Compound & Symmetry & Method & Result \\
\hline
Cd₂SSe & P-4m2 & RPBE & C33 59.93 GPa; C44 23.41 GPa; Poisson's ratio (Hill) 0.352; isotropic aggregate VP 3.812 km/s; S-wave velocity of the polycrystalline material 1.821 km/s; Debye temperature ΘD from the average sound velocity 199.6 K \\
CdI₂ & R-3m & DFT (LDA) & C33 26.32 GPa; C44 7.50 GPa \\
AlGa₃P₂As₂ & P-4m2 & DFT-PBEsol & C33 117.9 GPa; C44 58.88 GPa \\
Al₅W & P6₃22 & DFT-PBE & C33 284.3 GPa; C44 107.2 GPa \\